Compound, Case, Method, Remark, r(Co-H) [Å], Shortest Co-Co bond distance [Å], Co-Co bond length (max) [Å]
uncovered (0001) face of cobalt, "surface Co atom (bonded to H and 9 Co; level with the adsorbate-free surface's top heavy atom; one of 2 alike) beside the adsorbed product of the step OH* → O* + H* (earlier: OH is adsorbed alone), areal coverage of 1.19 per square nanometer", r2SCAN+rVV10, the product may have lower forms, 1.77, 2.38, 2.52